Simulation summary

According to HSE, Sc2Co2O7 (I41/a, no. 88) has a calculated band gap of 2.30 eV.
At the r²SCAN level, Ir2Rh6V (C2/m, no. 12) shows a resistivity times mean free path along worst axis of 11.4 ×10⁻¹⁶ Ω m².
According to r²SCAN, Bi2PrO4Br (P4/mmm, no. 123) has a mean Bader basin volume (Pr) of 16.4 Å³, a mean Bader basin volume (Bi) of 20.6 Å³, a mean Bader basin volume (O) of 13.9 Å³ and a mean Bader basin volume (Br) of 33.8 Å³.
According to r²SCAN, Ca5Sr3 (R-3m, no. 166) has a formation energy of 0.01 eV per atom.